free-standing ZrO<sub>2</sub> slab (parent phase: polar orthorhombic Pca21, orientation: (111), cation layers: 5), polar axis c, with 4 HF taken up on each face per 46 Å² cell; r2SCAN+rVV10 (remark: not checked against measurements); energy of the parent bulk crystal relative to the bulk monoclinic (P21/c) phase: 34.8 meV per cation
isolated slab with 2 metal-atom layers built from bulk P42/nmc Hf<sub>0.5</sub>Zr<sub>0.5</sub>O<sub>2</sub> in the (110) orientation, indexed on a 3.6 × 3.6 × 5.2 Å cell, Hf and Zr in alternate planes, with 2 × (O replaced by 2 F) on each face per 26 Å² cell; LDA on r2SCAN+rVV10 geometries (remark: not checked against measurements); energy of the parent bulk crystal relative to the bulk monoclinic (P21/c) phase: 84.7 meV per cation
free-standing HfO<sub>2</sub> slab (parent phase: polar orthorhombic Pca21, orientation: (111), cation layers: 5), polar axis c, with 1 H2O taken up on each face per 45 Å² cell; r2SCAN on r2SCAN+rVV10 geometries (remark: not checked against measurements); energy of the parent bulk crystal relative to the bulk monoclinic (P21/c) phase: 61.7 meV per cation